First-principles data

## Zr2TiPtSi4 (space group Pm), -3% biaxial strain in the (001) plane, other dimensions held
r2SCAN meta-GGA results
remark: doubtful: the average over energy may be far from the value at the Fermi level itself, and can even change the other way
D(E) averaged from about 0.2 eV below to about 0.2 eV above E_F: 0.394 states/eV per atom

## CsCl-type PdIn
DFT (PBE) results
D(E) averaged from about 0.2 eV below to about 0.2 eV above E_F: 0.381 states/eV per atom
average v_F: 9.333 10⁵ m/s
Voigt–Reuss–Hill shear modulus: 28.20 GPa
Hill-averaged Young's modulus: 78.19 GPa
elastic constant C11: 133.2 GPa
elastic constant C12: 105.3 GPa

## D019 Ti3Sn, at 3 GPa
WC results
D(E) averaged from about 0.2 eV below to about 0.2 eV above E_F: 1.005 states/eV per atom

## La2Pd3IrSn4 (space group #99)
AM05 results
D(E) averaged from about 0.2 eV below to about 0.2 eV above E_F: 0.615 states/eV per atom

## WRuO4 (space group #65), -3% (010) biaxial strain
DFT (PBEsol) results
D(E) averaged from about 0.2 eV below to about 0.2 eV above E_F: 0.441 states/eV per atom

## half-Heusler MgAuSn (space group #216), [110] axis strained uniaxially by +1.2%
PBE+D3 results
D(E) averaged from about 0.2 eV below to about 0.2 eV above E_F: 0.333 states/eV per atom
average v_F: 10.27 10⁵ m/s
energy relative to the unstrained structure: 0.956 meV atom⁻¹
axial stress under uniaxial loading (tensile positive): 1.036 GPa

## PdHgPb4 (space group #97), [001] axis strained uniaxially by -1%
AM05 results
D(E) averaged from about 0.2 eV below to about 0.2 eV above E_F: 0.401 states/eV per atom
energy relative to the unstrained structure: 0.445 meV atom⁻¹
axial stress under uniaxial loading (tensile positive): -0.535 GPa

## InGaNAs (space group R3m), at 8 GPa
LAK results
D(E) averaged from about 0.2 eV below to about 0.2 eV above E_F: 0.056 states/eV per atom

## PbZnSSe (space group #123), at 2 GPa
r2SCAN+D3(BJ) results
D(E) averaged from about 0.2 eV below to about 0.2 eV above E_F: 0.185 states/eV per atom
average v_F: 7.564 10⁵ m/s

## Si2CGe (space group #31)
revPBE+D3(BJ)+SOC results
D(E) averaged from about 0.2 eV below to about 0.2 eV above E_F: 0.134 states/eV per atom

## Zr2NbWC4 (space group C2/m), +2.4% uniaxial strain along [100], other dimensions held
r2SCAN meta-GGA results
D(E) averaged from about 0.2 eV below to about 0.2 eV above E_F: 0.311 states/eV per atom
energy relative to the unstrained structure: 10.77 meV atom⁻¹
axial stress under uniaxial loading (tensile positive): 12.23 GPa

## NbS2 (space group P-3m1), +3% biaxial strain in the (0001) plane, other dimensions held
GFN1-xTB (tight binding) results
D(E) averaged from about 0.2 eV below to about 0.2 eV above E_F: 1.240 states/eV per atom
average v_F: 1.729 10⁵ m/s
energy relative to the unstrained structure: 13.12 meV atom⁻¹
average in-plane normal stress (+ tensile, − compressive): 3.765 GPa

## LaPd2P2 (space group #139)
r2SCAN meta-GGA results
D(E) averaged from about 0.2 eV below to about 0.2 eV above E_F: 0.290 states/eV per atom

## In2Te3, sheet, +2% biaxial strain in its plane
PBE+D2 results
remark: doubtful
D(E) averaged from about 0.2 eV below to about 0.2 eV above E_F: 0.407 states/eV per atom

## Lu2FeCoC2 (space group #47)
DFT (PBEsol) results
remark: doubtful: the average over energy may be far from the value at the Fermi level itself, and can even change the other way
D(E) averaged from about 0.2 eV below to about 0.2 eV above E_F: 0.653 states/eV per atom

## AgCuZn2 (space group #123), [110] axis strained uniaxially by +4.5%
DFT (PBE) results
D(E) averaged from about 0.2 eV below to about 0.2 eV above E_F: 0.254 states/eV per atom
average v_F: 12.65 10⁵ m/s
energy relative to the unstrained structure: 5.670 meV atom⁻¹
axial stress under uniaxial loading (tensile positive): 3.046 GPa